First-principles data

a-GaZnO (Ga:Zn = 1:1), O atom (bonded to 2 Ga and 1 Zn; 1.95 Å from the defect) at interstitial H (charge -1; as a hydroxyl; nearest metals Zn at 2.5 Å, Ga at 2.6 Å, Ga at 2.6 Å, Zn at 2.7 Å and Zn at 2.9 Å) by HSE06 on r2SCAN geometries (remark: such values missed their lab check; a learned potential made the glass; metals trap two of the electrons; the sign means little, as η is near 1) => quadrupole coupling C_Q of ¹⁷O 4.77 MHz
amorphous In-Zn oxide (In:Zn = 1:1), O atom (bonded to 3 In and 1 Zn at 1.98 to 2.45 Å), defect-free, quenched sample 5 by DFT (r2SCAN) (remark: such values missed their lab check; a learned potential made the glass; the sign means little, as η is near 1) => quadrupole coupling C_Q of ¹⁷O -2.15 MHz, field-gradient asymmetry η 0.91
amorphous In-Ga-Zn-O (In:Ga:Zn = 1:1:4), O atom (bonded to 1 In and 2 Zn; 2.95 Å from the defect) at interstitial H (charge -1; as a hydroxyl; nearest metals Zn at 2.5 Å, In at 2.6 Å, Zn at 2.9 Å, In at 2.9 Å and Zn at 3.4 Å) by LAK on r2SCAN geometries (remark: such values missed their lab check; a learned potential made the glass; metals trap two of the electrons, and in HSE06 such forms are almost never as stable as charge +1; includes a lasting rearrangement of the glass) => quadrupole coupling C_Q of ¹⁷O 4.45 MHz
amorphous In-Ga-Zn-O (In:Ga:Zn = 3:1:1), O atom (neighbours Zn at 2.12 Å (which has 4 O), In at 2.12 Å (4 O), In at 2.14 Å (4 O), In at 2.18 Å (6 O); 1.92 Å from the defect) at an O vacancy holding one H (charge +1; as H on metal; the missing O was bonded to 3 In and 1 Zn; nearest metals In at 2.1 Å, In at 2.2 Å, Zn at 2.2 Å, In at 2.4 Å and Ga at 2.9 Å) by LAK on r2SCAN geometries (remark: such values missed their lab check; a learned potential made the glass) => quadrupole coupling C_Q of ¹⁷O 1.80 MHz, field-gradient asymmetry η 0.69
amorphous In-Ga-Zn-O (In:Ga:Zn = 2:1:3), O atom (bonded to 1 In, 2 Ga and 1 Zn at 1.83 to 2.40 Å), defect-free, quenched sample 6 by DFT (r2SCAN) (remark: such values missed their lab check; a learned potential made the glass) => quadrupole coupling C_Q of ¹⁷O 3.20 MHz, field-gradient asymmetry η 0.86
amorphous In-Ga-Zn-O (In:Ga:Zn = 1:4:1), O atom (bonded to 1 Ga and 2 Zn; 2.73 Å from the defect) at an O vacancy (charge +2; the missing O was bonded to 2 Ga and 1 Zn; nearest metals Ga at 2.3 Å, Zn at 2.4 Å, Ga at 2.6 Å, Ga at 3.5 Å and Ga at 3.6 Å) by HSE06 on r2SCAN geometries (remark: such values missed their lab check; a learned potential made the glass) => quadrupole coupling C_Q of ¹⁷O 5.22 MHz
amorphous In-Ga-Zn-O (In:Ga:Zn = 3:2:1), O atom (bonded to 2 In and 2 Ga; 3.88 Å from the defect) at interstitial H (charge +1; as a hydroxyl; nearest metals Ga at 2.4 Å, In at 2.5 Å, In at 2.8 Å, In at 2.9 Å and In at 3.0 Å) by DFT (r2SCAN) (remark: such values missed their lab check; a learned potential made the glass) => quadrupole coupling C_Q of ¹⁷O 1.93 MHz, field-gradient asymmetry η 0.22
amorphous In-Ga-Zn-O (In:Ga:Zn = 1:3:2), O atom (bonded to 2 Ga and 1 Zn; 2.81 Å from the defect) at an O vacancy holding two H (charge +2; as one H on metal and a hydroxyl; the missing O was bonded to 1 Ga and 3 Zn; nearest metals Zn at 1.8 Å, Zn at 1.9 Å, Ga at 2.2 Å, Zn at 2.9 Å and Ga at 3.3 Å) by HSE06 on r2SCAN geometries (remark: such values missed their lab check; a learned potential made the glass) => quadrupole coupling C_Q of ¹⁷O 5.92 MHz
amorphous In-Ga-Zn oxide (In:Ga:Zn = 1:2:1), O atom (bonded to 1 Ga and 2 Zn; 2.76 Å from the defect) at an O vacancy holding one H (charge -1; as H on metal; the missing O was bonded to 1 In, 1 Ga and 1 Zn; nearest metals Zn at 1.7 Å, Ga at 1.9 Å, In at 2.6 Å, Ga at 3.0 Å and Ga at 3.4 Å) by DFT (r2SCAN) (remark: such values missed their lab check; a learned potential made the glass; it may ionize in a larger cell; metals trap two of the electrons, and in HSE06 such forms are almost never as stable as charge +1) => quadrupole coupling C_Q of ¹⁷O 5.42 MHz, field-gradient asymmetry η 0.58
a-InGaO (In:Ga = 3:1), O atom (bonded to 3 In and 1 Ga; 3.23 Å from the defect) at an O vacancy holding one H (charge +1; as H on metal; the missing O was bonded to 4 In; nearest metals In at 2.2 Å, In at 2.3 Å, In at 2.3 Å, In at 2.4 Å and In at 3.6 Å) by LAK on r2SCAN geometries (remark: such values missed their lab check; a learned potential made the glass) => quadrupole coupling C_Q of ¹⁷O -1.74 MHz
a-InGaO (In:Ga = 2:1), O atom (bonded to 1 In and 2 Ga at 1.91 to 2.10 Å), defect-free, quenched sample 4 by HSE06 on r2SCAN geometries (remark: such values missed their lab check; a learned potential made the glass) => quadrupole coupling C_Q of ¹⁷O 4.53 MHz
a-InGaO (In:Ga = 1:5), O atom (bonded to 3 Ga; 3.06 Å from the defect) at interstitial H (charge +1; as a hydroxyl; nearest metals Ga at 2.3 Å, Ga at 2.5 Å, In at 2.8 Å, Ga at 2.8 Å and In at 3.3 Å) by HSE06 on r2SCAN geometries (remark: such values missed their lab check; a learned potential made the glass; includes a lasting rearrangement of the glass) => quadrupole coupling C_Q of ¹⁷O 4.90 MHz